Calculated properties

crystal	symmetry	case	functional	result
YPt5	P6/mmm	on the lattice of YCu5	DFT-PBEsol	mean distance to the nearest neighbour 2.533 Å; mean distance from the Pt site to its first shell of neighbours 2.471 Å
cubic barium fluoride	-	under uniaxial strain of +3% in the [110] direction, other dimensions fixed	DFT-PBEsol	mean distance to the nearest neighbour 2.679 Å; shortest distance from Ba to its first shell of neighbours 2.679 Å; longest distance from Ba to its first shell of neighbours 2.715 Å
Ti<sub>3</sub>Ru<sub>2</sub>	I4/mmm	with the lattice vectors of Ru<sub>2</sub>Al<sub>3</sub>	DFT-PBEsol	mean distance to the nearest neighbour 2.573 Å; mean distance from the Ti site to its 14 nearest neighbours 2.774 Å
AlAgLi<sub>2</sub>	F-43m	with the lattice vectors of Li<sub>2</sub>AgIn	DFT-PBEsol	mean distance to the nearest neighbour 2.796 Å; mean distance from the Al site to its 8 nearest neighbours 2.796 Å
Al<sub>3</sub>Lu	Pm-3m	with the lattice vectors of ScAl<sub>3</sub>	DFT-PBEsol	mean distance to the nearest neighbour 2.879 Å; mean distance from the Lu site to its 12 nearest neighbours 2.879 Å
InKSe<sub>2</sub>	I4/mcm	with the lattice vectors of TlInSe<sub>2</sub>	DFT-PBEsol	mean distance to the nearest neighbour 2.812 Å; mean distance from the K site to its 10 nearest neighbours 3.404 Å
AgAl	P3m1	with the lattice vectors of AlCu	DFT-PBEsol	mean distance to the nearest neighbour 2.558 Å; mean distance from the Ag site to its 12 nearest neighbours 2.695 Å
CoPtAgAl3	P4mm	on the lattice of CoPtNiAl3	DFT-PBEsol	mean distance to the nearest neighbour 2.487 Å; mean distance from the Ag site to its 8 nearest neighbours 2.647 Å
ScAs (scandium arsenide)	Fm-3m	with the lattice vectors of ScS	DFT-PBEsol	mean distance to the nearest neighbour 2.576 Å; mean distance from the As site to its 6 nearest neighbours 2.576 Å
Nb2IrCu	Pmm2	on the lattice of Mo2IrCu	DFT (r2SCAN)	mean distance to the nearest neighbour 2.671 Å; mean distance from the Nb site to its 12 nearest neighbours 2.727 Å
Li3As	Fm-3m	on the lattice of Li3Sb	DFT-PBEsol	mean distance to the nearest neighbour 2.810 Å; mean distance from the As site to its 8 nearest neighbours 2.810 Å
MgCN<sub>2</sub> (magnesium cyanamide)	R-3m	(0001) biaxial strain, ε<sub>∥</sub> = +2.4%, ε<sub>⊥</sub> = 0	DFT (r2SCAN)	mean distance to the nearest neighbour 1.479 Å; shortest distance from N to its first shell of neighbours 1.229 Å; longest distance from N to its first shell of neighbours 1.229 Å
SnCu<sub>2</sub>In	P-6m2	with the lattice vectors of AgCu<sub>2</sub>Sn	DFT-PBEsol	mean distance to the nearest neighbour 2.520 Å; mean distance from the In site to its 6 nearest neighbours 2.647 Å
WNbGe<sub>4</sub>	P4/mmm	with the lattice vectors of VWGe<sub>4</sub>	DFT-PBEsol	mean distance to the nearest neighbour 2.673 Å; mean distance from the Nb site to its 10 nearest neighbours 2.698 Å
TiMoN2	P-6m2	on the lattice of HfMoN2	DFT-PBEsol	mean distance to the nearest neighbour 2.194 Å; mean distance from the Ti site to its 6 nearest neighbours 2.220 Å
Ti<sub>2</sub>HfN<sub>3</sub>	P-3m1	with the lattice vectors of HfZr<sub>2</sub>N<sub>3</sub>	DFT-PBEsol	mean distance to the nearest neighbour 2.249 Å; mean distance from the Ti site to its 6 nearest neighbours 2.261 Å